DFT results

| formula | method | remark | result |
|---|---|---|---|
| Pm-3n Nb3Ge(110) on Pm-3m CsCl(110) | r²SCAN+rVV10 | this method failed a lab check: work of separation | work of separation 0.838 J/m² |
| titanium aluminide (101) grown on CaNb$_2$O$_4$(010) | r²SCAN+rVV10 | this method failed a lab check: work of separation | work of separation 0.965 J/m² |
| platinum(100) grown on PrSF(001), fit 2 | r²SCAN+rVV10 | this method failed a lab check: work of separation | work of separation 2.14 J/m² |
| zinc metasilicate (110) grown on AgScO$_2$(11$\bar{2}$0) | r²SCAN+rVV10 | - | work of separation 1.50 J/m²; shortest distance across 1.96 Å; interface dipole 1.27 eV |
| sodium(100) grown on beryllium oxide (10$\bar{1}$0) | r²SCAN+rVV10 | this method failed a lab check: work of separation | work of separation 0.522 J/m² |
| dihafnium silicide (101) grown on iron monostannide (20$\bar{2}$1) | r²SCAN+rVV10 | - | work of separation 3.08 J/m²; shortest distance across 2.36 Å; contact potential -0.838 eV |
| lithium hydride (100) grown on InGaAs$_2$(112) [zincblende (110)] | r²SCAN+rVV10 | - | work of separation 0.469 J/m²; shortest distance across 1.71 Å; interface dipole -2.01 eV |
| Ba$_2$OTe(001) grown on strontium metasilicate (11$\bar{1}$) | r²SCAN+rVV10 | - | work of separation 0.383 J/m²; shortest distance across 2.70 Å; interface dipole -0.198 eV |
| lanthanum oxysulfide (0001) grown on tungsten disulfide (0001) | r²SCAN+rVV10 | - | work of separation 0.395 J/m²; shortest distance across 3.00 Å; interface dipole -0.191 eV |
| F-43m GaP(110) on F-43m BN(110) | r²SCAN+rVV10 | - | work of separation 0.364 J/m²; shortest distance across 1.83 Å; interface dipole -0.586 eV |
| double-layer MnCoTe$_4$ | r²SCAN+rVV10 | this method failed a lab check: work of separation | work of separation 0.500 J/m² |
| copper(111) grown on hexagonal cadmium sulfide (11$\bar{2}$0) | r²SCAN+rVV10 | this method failed a lab check: work of separation | work of separation 1.27 J/m² |
| silver(001)/lead fluoride (110) | r²SCAN+rVV10 | this method failed a lab check: a work of adhesion's change between two substrates | work of separation 0.520 J/m²; work of adhesion (at most twice the metal's surface energy) 0.523 J/m²; contact angle 127 degrees |
| R-3m RbHoS2(0001) on P63mc CdS(0001)A, fit 2 | r²SCAN+rVV10 | - | work of separation 0.222 J/m²; shortest distance across 3.41 Å; interface dipole -2.26 eV |
| platinum(111) grown on titanium aluminide (101) | r²SCAN+rVV10 | - | work of separation 5.95 J/m²; shortest distance across 2.58 Å; contact potential 1.40 eV |
| sodium(110) grown on TmIn$_3$(100), fit 4 | r²SCAN+rVV10 | - | work of separation 1.15 J/m²; shortest distance across 3.16 Å; contact potential -1.40 eV |